Calculated properties

Q: What does r²SCAN give for orthorhombic PtYGe2 (space group Immm, no. 71) (r2SCAN-relaxed structure, a < b < c)?
A: The product ρλ of resistivity and mean free path (constant mean free path, along a) is 18.6 ×10⁻¹⁶ Ω m², the product ρλ of resistivity and mean free path (constant mean free path, along b) is 42.6 ×10⁻¹⁶ Ω m², the product ρλ of resistivity and mean free path (constant mean free path, along c) is 23.9 ×10⁻¹⁶ Ω m² and the product ρλ of resistivity and mean free path (constant mean free path, from the conductivity's mean over directions) is 25.2 ×10⁻¹⁶ Ω m².

Q: What does RPBE give for platinum cobaltate delafossite (remark: not checked against measurements)?
A: The product ρλ of resistivity and mean free path (constant mean free path, along a) is 15.2 ×10⁻¹⁶ Ω m², the product ρλ of resistivity and mean free path (constant mean free path, along c) is 2010 ×10⁻¹⁶ Ω m² and the product ρλ of resistivity and mean free path (constant mean free path, averaged over directions) is 22.7 ×10⁻¹⁶ Ω m².

Task: estimate the r2SCAN + spin-orbit coupling result for orthorhombic Pd2Lu7Te2 (space group Imm2, no. 44) (r²SCAN geometry, a < c < b setting).
Answer: product ρλ of resistivity and mean free path (constant mean free path, along a) 12.0 ×10⁻¹⁶ Ω m², product ρλ of resistivity and mean free path (constant mean free path, along b) 149 ×10⁻¹⁶ Ω m², product ρλ of resistivity and mean free path (constant mean free path, along c) 84.0 ×10⁻¹⁶ Ω m² and product ρλ of resistivity and mean free path (constant mean free path, from the conductivity's mean over directions) 29.4 ×10⁻¹⁶ Ω m²

Q: What does r2SCAN + spin-orbit coupling give for orthorhombic Co2MoB4 (space group Immm, no. 71) (remark: not checked against measurements)?
A: The product ρλ of resistivity and mean free path (constant mean free path, along a) is 14.0 ×10⁻¹⁶ Ω m², the product ρλ of resistivity and mean free path (constant mean free path, along b) is 11.3 ×10⁻¹⁶ Ω m², the product ρλ of resistivity and mean free path (constant mean free path, along c) is 22.4 ×10⁻¹⁶ Ω m² and the product ρλ of resistivity and mean free path (constant mean free path, averaged over directions) is 14.7 ×10⁻¹⁶ Ω m².

Q: What does LAK give for orthorhombic Ir3Li (space group Imm2, no. 44) (remark: not checked against measurements)?
A: The product ρλ of resistivity and mean free path (constant mean free path, along a) is 5.62 ×10⁻¹⁶ Ω m², the product ρλ of resistivity and mean free path (constant mean free path, along b) is 11.1 ×10⁻¹⁶ Ω m², the product ρλ of resistivity and mean free path (constant mean free path, along c) is 8.76 ×10⁻¹⁶ Ω m² and the product ρλ of resistivity and mean free path (constant mean free path, averaged over directions) is 7.85 ×10⁻¹⁶ Ω m².